Simulation summary

[WC] AgBa₂Si, (112̄0)-cut slab, roughly 9 angstroms thick, using the ordered phase's crystallographic axes, outermost silver atoms replaced by gold: density of states within about 0.2 eV of the Fermi energy = 0.747 states/eV per atom
[DFT-HSE06] LaP₂PdRh, (100)-cut slab, roughly 8 angstroms thick, using the ordered phase's crystallographic axes, outermost lanthanum atoms replaced by yttrium: E_vac − EF = 4.44 eV
[DFT (LDA)] MoRh₂Ti₃ (space group P4/mmm, no. 123): density of states within about 0.2 eV of the Fermi energy = 0.714 states/eV per atom
[DFT-PBEsol] Bi₅GePt₃(101̄0) slab (space group P31m, no. 157), film thickness 5.7 Å: specific surface energy = 0.77 J m-2